Computed values

We ran rev-vdW-DF2 on the dissociation of adsorbed CHCCHCCH into adsorbed CHCCH and CHC on the Al-terminated RuAl(100) surface (remark: this method missed its lab check; no saddle was found on the path) and found that its E_max(proposed path) − E(adsorbed reactant) is 1.70 eV.
We ran r2SCAN+rVV10//rev-vdW-DF2 on AlH2Cl* dissociation to AlH2* + Cl* at the (110) surface of molybdenum (remark: the same calculation in rev-vdW-DF2 missed its lab check; no saddle, as the path falls straight to the products) and found that its E_max(proposed path) − E(adsorbed reactant) is 0.02 eV and its E_max of the proposed path vs. gas-phase reactant is -3.43 eV.